Computed values

Formula & System & Functional & Remark & Result \\
\hline
InGaZnO$_4$ (amorphous) & O atom (neighbours Ga at 1.86 Å (which has 5 O), Zn at 1.93 Å (4 O), Zn at 1.98 Å (5 O)), defect-free quenched configuration #6, spectral broadening 1 eV, measured ZnO peak used as the energy calibration standard & LAK with a full core hole on r²SCAN geometries & not checked against measurements; a learned potential made the glass & O K-edge XAS peak cross-section (1st of 4 peaks) 1.15 Mb; O K-edge XAS peak cross-section (peak 2 of 4) 0.72 Mb; O K-edge absorption cross section at the 3rd of 4 peaks 0.83 Mb; O K-edge absorption cross section at the 4th of 4 peaks 0.39 Mb \\
amorphous SiO$_2$ surface with an OH density of 4.1 nm⁻² & RuO4 adsorbed, 1.45 nm² of surface per supercell & transition-state theory on optB88-vdW//r²SCAN+rVV10 & not checked against measurements; one patch of a glass that a learned potential made; the slab has a lower form & Arrhenius activation energy for molecular desorption (250 °C) 0.59 eV; log10 of the molecular desorption rate constant in s⁻¹ at 150 °C 8.2; log10 of the molecular desorption rate constant in s⁻¹ at 250 °C 9.5; log10 of the molecular desorption rate constant in s⁻¹ at 350 °C 10.4; log10 of the molecular desorption rate constant in s⁻¹ at 450 °C 11.1 \\